Simulation summary

| Crystal | Case | Functional | Remark | Energy change from the stoichiometric interface (relative to O2 and N2 at 0 K, uncorrected) [eV per O replaced] |
|---|---|---|---|---|
| short-circuited Ru(0001)/ZrO₂(111)/Ru(0001) capacitor with a polar Pca2_1 film | 6 cation planes thick, hcp Ru strained to fit the film, abrupt single-domain model, polarization counted from cubic fluorite, with 1/2 O removed and 1/2 N added for each outermost cation at its top interface, polarized toward the top interface | r2SCAN+rVV10 | not checked against measurements; includes any change in the interface's reconstruction | 2.00 |